Computed values

Task: estimate the ωB97X-D3(BJ) result for the homogeneous gas-phase protolytic reaction between Hf(CH₃O)Cl₃ and CH₃OH producing Hf(CH₃O)₂Cl₂ and HCl.
Answer: Hf-Cl distance (reacting bond in the first reactant) 2.34 Å, Hf-Cl Mayer bond order (reacting bond in the first reactant) 1.09, Hirshfeld charge on the Hf in the first reactant 0.71 e, H-O distance (reacting bond in the second reactant) 0.96 Å and H-O Mayer bond order (reacting bond in the second reactant) 0.98